First-principles data

| Crystal | Space group | Case | Method | Remark | Net magnetic moment [μB/atom] |
|---|---|---|---|---|---|
| nickel metavanadate (NiV₂O₆) | #38 | (010)-oriented surface, 8.0 Å thick film | DFT (r2SCAN) | - | 0.22 |
| CoSn | - | (10-10) slab, approx. thickness 10 Å, Si instead of the outermost Sn | PBEsol+SOC | - | 0.12 |
| MoFe₄ | #139 | - | DFT-PBEsol | - | 1.69 |
| Ti₅MoMn₆ | - | (001) slab, ~12 Å thick ({110} of the parent cubic lattice), outermost Ti replaced by Zr | DFT (r2SCAN) | doubtful | 0.58 |